monoclinic Au1 Bi2 Ni1 Sn6 (No. 5), biaxially strained by -0.75% in the (010) plane
functional: PET-OMat-S (machine-learned potential)
energy difference ΔE with respect to the unstrained lattice: 0.882 meV/atom
average in-plane normal stress (+ tensile, − compressive): -0.716 GPa

ordered SiAs0.5P0.5, isolated sheet, in-plane εxx = εyy = +2%
functional: PET-OMAD-S (machine-learned potential)
energy difference ΔE with respect to the unstrained lattice: 7.003 meV/atom
mean in-plane stress (σxx + σyy)/2 (negative in compression): 1.770 N/m

monoclinic ordered In0.5Ga1.5O3 (No. 8), biaxially strained by +4.5% in the (001) plane
functional: SevenNet-0 (machine-learned potential)
energy difference ΔE with respect to the unstrained lattice: 37.66 meV/atom
average in-plane normal stress (+ tensile, − compressive): 10.74 GPa

K4OI2 (I4/mmm), +2% biaxial strain in the (100) plane, other dimensions held
functional: PET-OMat-S+D3(BJ) (machine-learned potential)
energy difference ΔE with respect to the unstrained lattice: 3.382 meV/atom
average in-plane normal stress (+ tensile, − compressive): 0.742 GPa

rhombohedral Al1 In1 O6 Zn3 (No. 160), biaxially strained by +2% in the (0001) plane
functional: DFT-PBE
energy difference ΔE with respect to the unstrained lattice: 6.843 meV/atom
average in-plane normal stress (+ tensile, − compressive): 4.516 GPa

rhombohedral ordered In0.25Ga0.25Al0.5P (No. 160), biaxially strained by -3% in the (0001) plane
functional: PET-OMAD-S (machine-learned potential)
energy difference ΔE with respect to the unstrained lattice: 20.53 meV/atom
average in-plane normal stress (+ tensile, − compressive): -5.297 GPa

orthorhombic Al1 As1 Br1 Cu1 (No. 24), under biaxial strain of +1.6% in the (001) plane, other dimensions fixed
functional: DFT-PBE
energy difference ΔE with respect to the unstrained lattice: 3.614 meV/atom
average in-plane normal stress (+ tensile, − compressive): 1.425 GPa

orthorhombic Co1 Pt3 Si8 (No. 65), +1.5% uniaxial deformation along [001]
functional: MACE-MPA-0 (machine-learned potential)
energy difference ΔE with respect to the unstrained lattice: 0.980 meV/atom
axial stress under uniaxial loading (tensile positive): 1.368 GPa